First-principles data

orthorhombic Ni2MnIrO8 in Cmmm, orthorhombic; r2SCAN+U; interband ε2 (3 eV) 4.3; interband ε2 (5 eV) 5.7
KLiAg2I4 in I222; r2SCAN+rVV10; volume 34 Å³/atom
monoclinic Ac2BiNiO6 in C2/m, monoclinic; r2SCAN+U; states at the Fermi level 0.13 per eV per atom
KIrTeO6 in Imma; r²SCAN; nearest neighbours (Ir–O) 1.90 Å; nearest neighbours (Te–O) 1.92 Å; nearest neighbours (K–O) 3.00 Å
orthorhombic K5O2Br in Cmcm, orthorhombic; r2SCAN+rVV10; distance to the next valence band 0.00 eV
cubic Pd2CuSn in Fm-3m, cubic; r²SCAN; states at Fermi level with spin-orbit coupling 0.36 per eV per atom
FeSi-type RhGe; r²SCAN; colour CIELAB (L*) 77; colour CIELAB (a*) -5; colour CIELAB (b*) 0.00; colour CIELAB (C*) 5
orthorhombic K2PdPtO4 in Amm2, orthorhombic; r²SCAN; calculated least direct gap 0.61 eV; calculated band gap with spin-orbit coupling 0.57 eV
hexagonal Ba2Mg6Ge3 in P-62m, hexagonal; r²SCAN; bulk modulus 42 GPa
tetragonal V2Ru5Rh in I4/mmm, tetragonal; r²SCAN; net magnetic moment 0.0 μB/atom
tetragonal BaSrIn2 in P4/mmm, tetragonal; r²SCAN; bulk modulus 28 GPa
K3PaSi2O8 in P-3m1; r²SCAN; hole mass (in the ab plane) 6.5 m_e; hole mass (along c) 14 m_e
Zr6RhSb2 in P-62m; r²SCAN; interband ε2 (0.5 eV) 48; interband ε2 (0.75 eV) 37; interband ε2 (1 eV) 30; interband ε2 (1.25 eV) 34; interband ε2 (1.5 eV) 34; interband ε2 (2 eV) 21
trigonal ScHfNi2Sn2 in P3m1, trigonal, 119Sn Mössbauer parameters; r²SCAN; mean isomer shift against CaSnO3 or SnO2 1.54 mm/s
monoclinic KBiGeS3 in P2_1/m, monoclinic; r2SCAN+rVV10; hole mass (along b) 0.34 m_e; hole mass (along [101]) 3.4 m_e; hole mass (at 16° from [10−1]) 20 m_e
cubic ScMgCu4 in F-43m, cubic; r²SCAN; unscreened plasma energy of free electrons 4.75 eV; lowest plasmon 12.15 eV; plasmonic quality −ε1/ε2 at 633 nm 0.60; sunlight absorbed by an opaque piece 31 %; daylight through a 10 nm film 29 %; mean interband ε2 from 800 to 2500 nm 52